{"formula": "the reaction CH3C(CH2)N* + O* → CH3C(CH)N* + OH* on Mo(111)", "xc": "harmonic transition-state theory on RPBE//rev-vdW-DF2", "base-10 logarithm of the per-site forward rate constant in s⁻¹ at 200 °C and unit coverages": 5.3, "base-10 logarithm of the per-site forward rate constant in s⁻¹ at 300 °C and unit coverages": 6.6, "base-10 logarithm of the per-site forward rate constant in s⁻¹ at 400 °C and unit coverages": 7.6, "log10 of the backward rate constant in site⁻¹ s⁻¹ at 300 °C and unit coverages": 4.4}
{"formula": "COH(ads) → OH(ads) + C(ads) on Ru(0001)", "xc": "harmonic transition-state theory on rev-vdW-DF2", "remark": "this method missed its lab check on barriers", "log10 k_fwd (s⁻¹) at 200 °C": 0.5, "log10 k_fwd (s⁻¹) at 300 °C": 2.5, "log10 k_fwd (s⁻¹) at 400 °C": 4.0, "log10 of the backward rate constant in site⁻¹ s⁻¹ at 300 °C and unit coverages": 0.6}